VAs(110) surface [Cmcm, orthorhombic], outermost layer As, subsurface 2 V by r2SCAN -> mean in-plane tensile surface stress 0.5 N/m
Nb$_2$RhSe$_6$ [C2/m, monoclinic] by r²SCAN+rVV10 -> energy cost of exfoliation per unit area (ΔE$_{exf}$) 23.5 meV Å⁻², E$_{exfol}$/atom 82 meV per atom, monolayer density of states at the Fermi level 0.28 per eV per atom, monolayer work function 5.58 eV, layer height h from lowest to highest nucleus 3.89 Å
Ba3Zr2O7 [I4/mmm], K on Ba's site, site 4e at 0 0 0.19, in the growth that favours it most by r²SCAN with HSE06 band edges -> defect formation energy ΔH$_D$,q (q = +1, E$_F$ = E$_V$) 0.62 eV, defect formation energy ΔH$_D$,q (q = 0, E$_F$ = E$_V$) 1.06 eV, defect formation energy ΔH$_D$,q (q = -1, E$_F$ = E$_V$) 1.86 eV
chalcopyrite MgSnAs$_2$(110) surface, outermost layer MgSnAs$_2$, subsurface MgSnAs$_2$ by r²SCAN+rVV10 -> calculated surface electronic gap 1.01 eV
Mg$_3$ZnTe$_4$(210) surface [P$\bar{4}$3m, cubic], outermost layer Te, subsurface MgZn, from the bulk band edges by HSE06 -> ionisation energy 6.21 eV
monoclinic HfO2 [P21/c], F on O's site, site 4e at 0.43 0.17 0.66 by r²SCAN with HSE06 band edges -> number of unpaired electrons in the +1 charge state 0.00, number of unpaired electrons in the 0 charge state 1, number of unpaired electrons in the -1 charge state 0.00
baddeleyite (ZrO$_2$), ($\mathrm{Mg_{Zr}}$–$\mathrm{Ti_{Zr}}$) defect complex by r2SCAN -> trap level E$_t$ − E$_v$ (−2/0) 0.55 eV, trap level E$_t$ − E$_v$ (−3/−2) 3.87 eV
SrAg$_2$BiF$_8$(12$\bar{2}$) surface [P$\bar{1}$, triclinic], outermost layer SrAg$_2$BiF$_8$, subsurface SrAg$_2$BiF$_8$ by r2SCAN -> electron work function 5.89 eV
α-SnS by r²SCAN+rVV10 -> d$_{NN}$(Sn–S) 2.64 Å
Y$_2$Co$_3$Ni(0001) surface [R$\bar{3}$m, rhombohedral], outermost layer Ni, subsurface Y and, on the other side, outermost layer Y, subsurface 3 Co by r2SCAN -> γ$_{avg}$ 1.46 J m⁻², mean direction-averaged surface stress (tensile positive) 2.7 N/m
orthorhombic LaGaO$_3$ [Pnma, orthorhombic], $\mathrm{Zr_{La}}$ by r²SCAN with HSE06 band edges -> trap level E$_t$ − E$_v$ (−1/+1) 5.18 eV, trap depth E$_c$ − E$_t$ (−1/+1) 0.24 eV
fct FePt, dilute Mg impurity by r2SCAN (remark: it replaces Fe) -> enthalpy of dissolution per solute atom at saturation 0.28 eV, solute relaxation volume 3.1 Å³ per solute atom